First-principles data

| Crystal | Space group | Case | Method | Remark | Compression modulus [GPa] | experiment |
|---|---|---|---|---|---|---|
| cubic Sc₄SnTe₃ | Pm3̄m | using the Sc₄GeTe₃ cell parameters | MACE-MPA-0 (machine-learned potential) | - | 70 | - |
| trigonal CsFrNaSb | P3̄m1 | - | PET-MAD-S 1.6+D3(BJ) (machine-learned potential) | - | 13 | - |
| cubic CrRu | Pm3̄m | - | r2SCAN | - | 215 | - |
| tetragonal Cr₂HfRu₂Ti₂Zr | P4̄m2 | - | PBEsol | - | 172 | - |
| rhombohedral C₃NNb₆ | R3 | - | PET-MAD-S 1.6 (machine-learned potential) | - | 225 | - |
| Mn4GeTe5 | R-3m | - | r2SCAN | not the ground state | 55 | - |
| monoclinic Cs₂HKO₈S₂ | C2/m | - | PBEsol | - | 19 | - |
| tetragonal FeIn₃ | P4₂/mnm | - | SevenNet-0 (machine-learned potential) | doubtful: it relaxed to a cell whose proportions differ from the given one's by over 8% | 58 | - |
| trigonal Co₈MoNiTa₂ | P3m1 | - | PET-OMat-S (machine-learned potential) | - | 198 | - |
| C14H4Br6N4 | P-1 | - | PET-MAD-S 1.6+D3(BJ) (machine-learned potential) | - | 12 | - |
| monoclinic GaInN₄ScY | Pm | - | r2SCAN | - | 140 | - |
| tetragonal Co₂NiSn | P4/mmm | - | SevenNet-l3i5 (machine-learned potential) | - | 161 | - |
| tetragonal Al₅Pd₂Pt | I4/mmm | using the Al₅PtNi₂ cell parameters | PBEsol | - | 227 | - |
| cubic RuZr₁₅ | Pm3̄m | - | PET-OMat-S (machine-learned potential) | - | 84 | - |
| orthorhombic CrMo₆Ti | Cmmm | - | r2SCAN | - | 251 | - |
| hexagonal CrMoN₄W₂ | P6̄ | - | PET-OMat-S (machine-learned potential) | - | 351 | - |
| Pt2NiAg3 | C2/m | - | EAM (force field) | - | 173 | - |
| rhombohedral As₃Ga₇P₄ | R3m | - | MACE-MPA-0 (machine-learned potential) | - | 75 | - |
| triclinic As₂Be₂Ge₂PSb | P1 | ordered, space group P1, 58% unlike pairs | MACE-MPA-0 (machine-learned potential) | - | 69 | - |
| tetragonal Pt₄RuZn | P4/mmm | - | PET-OMat-S (machine-learned potential) | - | 224 | - |
| orthorhombic B₂CoNi | Amm2 | - | PET-OMat-S (machine-learned potential) | - | 275 | - |
| tetragonal O₅Sc₂Sr₂ | P4/mmm | - | rigid-ion Morse (force field) | - | 119 | - |
| tetragonal AlCu₂Ta | P4/mmm | - | HSE06 | - | 154 | - |
| trigonal Cd₅S₅TeZn | P3m1 | - | MACE-MPA-0 (machine-learned potential) | - | 47 | - |
| orthorhombic AsBInSb | Pmm2 | - | PET-OMat-S (machine-learned potential) | - | 63 | - |
| CuAu-type copper indium sulfide | - | - | PET-OMat-S (machine-learned potential) | - | 65 | CuInS2 (chalcopyrite, I-42d): bulk modulus 71.1 GPa |
| orthorhombic Al₄Zr₃ | Immm | - | PET-OMat-S (machine-learned potential) | - | 104 | - |
| orthorhombic Ca₃Te₄Y | Cmmm | - | r2SCAN | - | 46 | - |
| orthorhombic Co₃Mn₂Ni₂Pt | Pmm2 | - | PBEsol | - | 237 | - |
| trigonal CoGe₂Pd₃ | P3m1 | - | PET-OMat-S (machine-learned potential) | - | 138 | - |
| AgAl7 | Fm-3m | - | N12 | - | 84 | - |
| Mg2Ni8ZnAu | P-4m2 | - | PET-OMat-S (machine-learned potential) | - | 144 | - |